Crystal  Case  Theory  Remark  Hf 4f7/2 binding energy shift relative to the substrate peak [eV]  Final-state term of ΔE_B(Hf 4f7/2) relative to the substrate peak [eV]
monoclinic HfO₂(1̄11) hydroxylated to 2.3 bridged and 2.3 terminal OH groups/nm²  surface Hf atom (bonded to 6 O, and to C of the adsorbate; 1.6 Å below the adsorbate-free surface's top heavy atom) beside the adsorbed product of the step Ni(CO)4 → Ni(CO)3* + CO, surface coverage 0.76 nm⁻²  r2SCAN ΔSCF on r2SCAN+rVV10 geometries  its lab check passed, but had no case like this; the product may have lower forms; less sure, as electrons probably drifted into a level that the hole pulls down; less sure for a transition metal in a compound  0.15  -0.01